Simulation summary

compound; symmetry; theory; heat of formation [eV/atom]
intermetallic La3Co4Zn2; C2/m, #12; r2SCAN; -0.07
rubidium praseodymium mercury telluride RbPrHgTe3; Cmcm, #63; r²SCAN+rVV10; -1.18
Tl2CoCr2Se6; C2/m; r2SCAN; -0.58
europium molybdenum oxide Eu3MoO6; R-3, #148; r2SCAN; -2.95
Ti6Rh5Zn; C2/m; r2SCAN; -0.71
K5HCl4; Immm, #71; r²SCAN+rVV10; -1.88
thallium uranium vanadium selenide Tl3U3VSe8; R-3m, #166; r²SCAN+rVV10; -1.16
RbAg2MnBr8; P-1; r²SCAN+U+rVV10; -0.78
intermetallic Ag2Au7Zn2; P-1, #2; r2SCAN; -0.07
Ti2Nb4Al3C3; C2/c; r2SCAN; -0.68
cesium sodium neptunium chloride CsNaNp2Cl8; C2/m, #12; r²SCAN+rVV10; -2.39
intermetallic CaZrCu4Al2; P-6m2, #187; r2SCAN; -0.29